| formula | space group | case | functional | remark | result |
|---|---|---|---|---|---|
| Ca₅Pb₃ | No. 193 | structure optimized with r2SCAN | HSE | - | ballistic-limit conductance per cross-sectional area, current crossing the (0001) plane 0.344 ×10¹⁵ S/m²; ballistic-limit conductance per cross-sectional area, current crossing the (10-10) plane 0.132 ×10¹⁵ S/m²; ballistic-limit conductance per cross-sectional area, current crossing the (11-20) plane 0.130 ×10¹⁵ S/m²; ballistic-limit conductance per cross-sectional area, current crossing the (10-11) plane 0.283 ×10¹⁵ S/m² |
| antipolar o-ZrO₂ (Pbca) with Si substituted at 6.25% of the cation sites | - | epitaxial constraint: polar phase (001), biaxial strain +1%, orientation of lowest energy for this phase, 1 SQS, Zr₃₀Si₂O₆₄ | r2SCAN+rVV10 | - | volume per cation site 33.89 Å^3; average in-plane normal stress, (σ1 + σ2)/2, tension positive 5.0 GPa |
| atomic H adsorbed on Ir(211) precovered with 9.1 NH per nm² | - | 1.09 nm² cell | optB88-vdW//rev-vdW-DF2 | the same calculation in rev-vdW-DF2 missed its lab check on clean surfaces; the layer rearranges into a higher form than its reference, and a lower one may exist | reaction energy of formation from gaseous H₂ -0.25 eV; ΔΔE_ads vs. clean surface (positive = weaker binding) 0.46 eV |
| bare TiN(100) | - | recoil ejection of Ti from the surface, kick along the outward normal to the Ti atom, which has 5 Ti-N bonds to the surface and lies 0.16 Å below the highest atom, 0.71 nm² cell at 0 K | r2SCAN molecular dynamics | not checked against measurements; the free atom's calculated spin isn't the real one's; from the kinematics of one elastic head-on hit from behind, so not a sputtering threshold | incident He ion energy Ei at which T_max reaches the recoil threshold 31.7 eV; incident Ne ion energy Ei at which T_max reaches the recoil threshold 10.8 eV; incident Ar ion energy Ei at which T_max reaches the recoil threshold 9.10 eV; incident Kr ion energy Ei at which T_max reaches the recoil threshold 9.75 eV; incident Xe ion energy Ei at which T_max reaches the recoil threshold 11.5 eV; knock-on threshold (incident electron energy) 169 keV |
| gaseous Hf(NMe2)3(OAc) | - | - | PBE0-D3(BJ) | - | shortest center-to-ligand Hf-N distance 2.023 Å; largest Hf-N separation between central Hf and a ligand N 2.035 Å; shortest center-to-ligand Hf-O distance 2.223 Å; largest Hf-O separation between central Hf and a ligand O 2.242 Å; central Hf atomic charge from intrinsic atomic orbitals 1.47 e; Bader charge of the central Hf atom 2.52 e |
| wurtzite CoO(0001) with 5.7 bridging OH per nm² (a model of cobalt's native oxide) | - | reaction Ru(EtCp)2 → C14H17Ru* + H* (by C-H scission, and then H2O leaves to the gas; Ru(EtCp)2 = bis(ethylcyclopentadienyl)ruthenium) at a full inhibitor layer of acetylacetone (enol) (bound by Hacac + OH* → C5H7O2* + H2O; 2.8 per nm²), less one molecule per cell,, 1.40 nm² cell, gas at 10 Pa | transition-state theory on rev-vdW-DF2//r2SCAN+rVV10 | not checked against measurements; this method nearly closes the oxide's gap; with estimated vibrations | Arrhenius-form activation energy for release of the gaseous product from the surface at 250 °C 0.60 eV; lg(k_des/s⁻¹) for gaseous product desorption, T = 250 °C 11.3 |
| chlorine substituting for oxygen in amorphous indium gallium zinc oxide (In:Ga:Zn = 3:1:1) | - | - | HISS | a learned potential made the glass; not checked against measurements; some sites trap no further electrons; some of its traps are shallow in r2SCAN, and may ionise in a larger cell | standard deviation over sites of the Fermi level at which charge states +1 and -1 have equal formation energy 0.37 eV |
| one Ti atom on free-standing monolayer 1H-WS2 with two neighbouring S vacancies in the upper face | - | where it lands from above | r2SCAN+rVV10 | this method missed its lab check | z − z_mid, with z_mid the mid-plane of the sheet 1.90 Å |
| (11-20)-plane 180° domain wall of wz-AlN | - | armchair inversion domain boundary, -1% biaxial strain perpendicular to the c axis | r2SCAN+rVV10 | this method missed its lab check | expansion normal to the domain wall 4 pm |
| non-crystalline SiO₂ with 4.1 surface OH groups per square nanometer | - | trichloro(cyclopentadienyl)hafnium adsorbed on a full inhibitor layer of acetic acid (bound by AcOH + OH* → C2H3O2* + H2O; 3.4 per nm²), surface cell area 1.45 nm² | r2SCAN+rVV10 | not checked against measurements; one patch of a glass that a learned potential made; the slab has a lower form | molecular adsorption energy (negative if bound) -0.92 eV |
| amorphous SiO₂ with one added Li atom | - | εF = Eg/2, referenced to the VBM | HSE06 on r2SCAN geometries | not checked against measurements; a learned potential made the glass | lowest-energy charge state 1 e |
| aqueous cleavage of the Si-N bond of SiF3-NHSiH3 (a cluster model of silicon nitride) by acetic acid | - | 3 additional explicit waters, etchant concentration 1 mol/L, associative mechanism, alternative to the lowest-energy path located | r2SCAN-D4/SMD//B3LYP-D4 | this method missed its lab check; rough, as a constrained structure stands in for a saddle; ωB97M-V's Si-N barriers are far below those from measured etch rates | largest free energy barrier at 25 °C measured from the reactants or any preceding minimum 43.7 kJ/mol |
| adsorbed SiO on Ru(10-11) | - | - | detailed balance with unit sticking on rev-vdW-DF2 | this method missed its lab check on binding energies | common logarithm of the desorption rate coefficient k_des in s⁻¹ at 200 °C -19.8; common logarithm of the desorption rate coefficient k_des in s⁻¹ at 300 °C -13.4; common logarithm of the desorption rate coefficient k_des in s⁻¹ at 400 °C -9.0 |
| cubic Y2O3 | Ia-3 | Ca on Y's site, on the 8a site with 6 O neighbours at a mean 2.28 Å | DD-RSH-CAM | a lower state may be missing; this method missed its lab check on levels | spectral width of the emission at T = 300 K (e⁻ capture, initial q = 0) 0.72 eV |
| adsorption structure of AlCl₃ on bare, non-hydroxylated m-HfO₂(-111) | - | molecular adsorption, coverage 0.76 nm⁻² | r2SCAN+rVV10 | - | substrate deformation energy E_def,sub 0.83 eV; E_def(adsorbate) 0.93 eV; interaction term of the adsorption energy, with adsorbate and surface in their deformed geometries -5.36 eV; non-local van der Waals contribution to the adsorption energy -0.42 eV; change in zero-point energy upon adsorption 0.04 eV; highest harmonic wavenumber of the adsorbate 815 cm-1 |
| interstitial H in amorphous In-Ga oxide (In:Ga = 3:1) | - | 180-atom sample no. 3 | HISS | a learned potential made the glass; not checked against measurements | thermodynamic transition level (+1/-1) below EC (most favorable site per charge state, only hydride configurations at q = -1) -0.92 eV; energy separation EC − ET for the +1/-1 transition between the lowest-energy sites of the two charge states -0.68 eV |
| chlorine-passivated Si(100)-2×1 surface with a single Cl on every dimer atom | - | F atom (bonded to Si of the surface; F-surface Si 1.64 Å) of reacted F2 (split into 2 × F (on Si)), coverage = 0.85/nm2 | r2SCAN ΔSCF on r2SCAN+rVV10 geometries | other products may be lower | F 1s core-level binding energy (CLBE, from the surface's pre-adsorption vacuum level, aligned to one measured peak) 691.81 eV |
| Cr on W's site beside O on Se's site in free-standing monolayer 2H-WSe2 | - | - | HSE | - | most stable charge state for EF at midgap 0.00 e; most positive stable charge state 0.00 e; most negative stable charge state -1 e |
| TMSCl on clean NiAl(110) | - | molecular adsorption, coverage 1.08 nm⁻² | r2SCAN+rVV10 | - | smallest interatomic distance between non-bonded adsorbate Cl and surface Al atoms 3.19 Å; largest Δd(Si-Cl) on adsorption 0.023 Å |
| the gas-phase dissociative ionization e⁻ + CH2C≡CH → C2H⁺ + CH2 + 2 e⁻ | - | parent molecule: propargyl radical | r2SCAN-D4//ωB97X-D3(BJ) | not checked against measurements | thermodynamic threshold energy at 0 K 17.60 eV |
| Si₃N₄ (amorphous) | - | one He atom, energetically preferred site in one glass model, centered 2.45 Å from the nearest atom of the unperturbed network, closest approach He–N at 2.49 Å | rev-vdW-DF2 on r2SCAN+rVV10 geometries | not checked against measurements; a learned potential made the glass | energy of solution from the gas phase (negative if energetically favourable) 0.22 eV |
| A-type lanthanum(III) oxide | - | point defect Zr_La, net spin moment: 1 μB for charge 0, 0 μB for charge -1 | DD-r2SCAN | - | transition level ε(0/−1) measured from the VBM 5.34 eV; transition level ε(0/−1) measured down from the CBM 0.69 eV |
| rhombohedral lanthanum aluminum oxide | No. 167 | copper interstitial migration, path: the lowest for long-range travel, charge +2 | r²SCAN | rough, as the host's stress is far from linear; depends on the cell's size; not checked against measurements | ΔVm (> 0 if the migration barrier rises under compression) 4.7 Å^3 |
| Si₃₂P₄O₇₄ model of phosphosilicate glass with one phosphorus atom per eight silicon atoms | - | reaction P-O + H2 → P-H + H-O of one molecule with one P-O bond, at one 1.55 Å bond chosen for a low-energy saddle point, where the P under attack has 4 O neighbours and the leaving O has 1 P and 1 Si, its other bond lying at 147° to this one | r2SCAN+rVV10 | this method missed its lab check on reaction energies; the glass is a bond-switching model | Gibbs energy of reaction ΔrG (25 °C, all partial pressures 1 bar) 1.23 eV; Gibbs energy of reaction ΔrG (400 °C, all partial pressures 1 bar) 1.71 eV; Gibbs energy of reaction ΔrG (900 °C, all partial pressures 1 bar) 2.36 eV |